formula	symmetry	case	method	frequency of the softest non-translational phonon mode in a small supercell under 7% shear strain (negative values denote imaginary modes) [THz]	frequency of the softest non-translational phonon mode in a small supercell under 10.5% shear strain (negative values denote imaginary modes) [THz]
Ru (ruthenium)	Fm-3m, No. 225	shear plane (110), shear direction [1-10], remaining stresses zero	r2SCAN meta-GGA	2.83	1.14